{"compound": "amorphous In-Zn oxide (In:Zn = 2:1)", "system": "Zn atom (bonded to 4 O at 1.90 to 2.00 Å), defect-free, quenched sample 3", "method": "r2SCAN with semicore states", "remark": "such values missed their lab check; a learned potential made the glass", "C_Q (e²qQ/h) of ⁶⁷Zn [MHz]": 21.4}
{"compound": "dissociation of adsorbed HCHO into adsorbed CH2 and O on Ir(111) at an EtCp precoverage of 1.9 nm⁻²", "system": "1.61 nm² cell", "method": "RPBE//rev-vdW-DF2", "remark": "not checked against measurements; an adsorbed state may be short-lived", "ΔE_rxn (species adsorbed separately) [eV]": -0.23}
{"compound": "B impurity in the (111) Σ7 twist grain boundary of FCC Cu", "system": "most stable site, one solute atom per 1.16 nm²", "method": "r²SCAN", "nearest Cu neighbor distance of the B solute [angstrom]": 1.97, "Bader charge on the B solute atom [e]": -0.22, "Voronoi volume of the B solute [Å^3]": 8.0}
{"compound": "ordered In0.5Al0.5P", "space_group": "P-4m2, tetragonal", "system": "hydrogen interstitial (H_i), with the pure elements as reservoirs", "method": "r2SCAN with HSE06 band edges", "remark": "a lower state may be missing; not checked against measurements", "defect formation energy E^f for a mid-gap Fermi level [eV]": 1.27, "stable charge state q at midgap E_F [e]": 1}
{"compound": "wurtzite zinc monoxide", "system": "phosphorus incorporated on the oxygen sublattice (P_O), net spin 1 μB at charge +4 and 0 μB at charge +3", "method": "HSE06", "remark": "it has rearranged away from the named sites; one charge is never the lowest (negative U); the same atoms are lower as another defect; an unsure charge correction; such values missed their lab check", "relaxation energy in charge state +4, from the equilibrium geometry of charge state +3 [eV]": 1.05, "relaxation energy in charge state +3, from the equilibrium geometry of charge state +4 [eV]": 1.12}
{"compound": "gas-phase addition of HBr to RuOF4 to form Ru(OH)BrF4", "method": "ωB97M-V//ωB97X-D3(BJ)", "remark": "not checked against measurements; spin-contaminated; part of the path wasn't followed, so the barrier may be higher; a far lower saddle may exist", "enthalpy barrier at 298 K with respect to the free reactants on the triplet potential energy surface [kJ mol⁻¹]": 120.3}
{"compound": "the reaction Cu(CH3C(CH2)CH3)* → Cu* + CH3C(CH2)CH3* on Al/Cu-terminated θ-CuAl2(101)", "method": "rev-vdW-DF2", "stretched Cu-C bond length in the TS geometry (bond breaking) [angstrom]": 2.66, "ν_imag of the transition state (magnitude, slab frozen) [cm⁻¹]": 199, "net QTAIM charge on the adsorbate in the transition state [e]": -1.45, "zero-point energy correction to the forward activation energy [eV]": -0.05}
{"compound": "a Si dangling bond (backed by two C and one O) with added H near the interface of SiO2 on 3C-SiC(001)", "system": "0.7 Å into the 3C-SiC from interface 1", "method": "HISS", "remark": "one site in one model; a lower structure may be missing; the same calculation in HSE06 missed its lab check", "passivation reaction energy (negative if exothermic) exchanging atoms with H2 molecules (Fermi level at mid-gap of 3C-SiC) [eV]": -1.28}